Simulation summary

We ran r²SCAN on SnZr2Y (space group Fm-3m) and found that its spectral bandwidth of optical hyperbolicity is 0.00 eV, its metric chroma (C*) is 7, its L* value is 75.8, its a* (CIE 1976 L*a*b*) is 3, its CIELAB b* is 6 and its lowest principal plasma energy is 3.31 eV.
When SnCuTi (space group P6_3mc) is calculated with r2SCAN+rVV10, the spectral bandwidth of optical hyperbolicity is 0.00 eV, the metric chroma (C*) is 4, the L* value is 71, the a* (CIE 1976 L*a*b*) is 3, the CIELAB b* is -2 and the lowest principal plasma energy is 1.38 eV.
We ran r²SCAN on Ni2Mo3N (space group P4_132) and found that its spectral bandwidth of optical hyperbolicity is 0.00 eV, its metric chroma (C*) is 1, its L* value is 83.7, its a* (CIE 1976 L*a*b*) is 0.00, its CIELAB b* is 1 and its lowest principal plasma energy is 1.51 eV.
When In5Hg4Te (space group C2/m) is calculated with r2SCAN+rVV10, the spectral bandwidth of optical hyperbolicity is 0.00 eV, the metric chroma (C*) is 4, the L* value is 91, the a* (CIE 1976 L*a*b*) is -2, the CIELAB b* is 3 and the lowest principal plasma energy is 5.47 eV.
We ran r2SCAN+rVV10 on Sr3MgIn (space group Cmcm) and found that its spectral bandwidth of optical hyperbolicity is 0.00 eV, its metric chroma (C*) is 5, its L* value is 77, its a* (CIE 1976 L*a*b*) is 4, its CIELAB b* is -3 and its lowest principal plasma energy is 2.34 eV.
When Mn2Fe3Si (space group I41/amd) is calculated with r²SCAN, the spectral bandwidth of optical hyperbolicity is 0.00 eV, the metric chroma (C*) is 3, the L* value is 82.5, the a* (CIE 1976 L*a*b*) is 1, the CIELAB b* is 3 and the lowest principal plasma energy is 1.70 eV.
When Bi2Sc3Se (space group Fddd) is calculated with r²SCAN, the spectral bandwidth of optical hyperbolicity is 0.00 eV, the metric chroma (C*) is 1, the L* value is 70, the a* (CIE 1976 L*a*b*) is 1, the CIELAB b* is -1 and the lowest principal plasma energy is 3.06 eV.
We ran r²SCAN on NiVSi (space group Pnma) and found that its spectral bandwidth of optical hyperbolicity is 0.00 eV, its metric chroma (C*) is 2, its L* value is 77, its a* (CIE 1976 L*a*b*) is -1, its CIELAB b* is 1 and its solar-weighted absorptance of a planar surface is 46 %.